DFT results

| Formula | System | Theory | Remark | d(Rh–C) at the transition state for the bond being cleaved [angstrom] | Magnitude of the TS imaginary frequency with the slab atoms held fixed [cm-1] | Q_ads^TS (Bader, net) [e] | Change in forward activation energy on including zero-point energy [eV] |
|---|---|---|---|---|---|---|---|
| the reaction Rh(CH2CHCH2)3* → Rh(CH2CHCH2)2* + CH2CHCH2* on Rh(211) precovered with 7.9 O per nm² | 1.78 nm² cell | rev-vdW-DF2 | - | 2.73 | 209 | 0.34 | -0.04 |
| the reaction Rh(CH2CHCH2)* → Rh* + CH2CHCH2* on Al/Rh-terminated RhAl(110) precovered with 3.0 I per nm² | 1.01 nm² cell | rev-vdW-DF2 | DFT didn't follow the whole path | 2.59 | 148 | -1.14 | -0.08 |